Within r2SCAN+rVV10, butylamine adsorbed on a-HfO₂ slab with 6.7 surface OH per nm² (1.19 nm² of surface per supercell) (remark: one patch of a glass that a learned potential made) is found to have a minimum interatomic distance between N of the adsorbed molecule and Hf of the substrate surface of 2.44 Å and a net charge of the adsorbed molecule by Bader charge analysis of 0.06 e.